Task: estimate the r²SCAN result for As₂CaO₆ (Pnma).
Answer: shear modulus 125 GPa and modulus of elasticity 304 GPa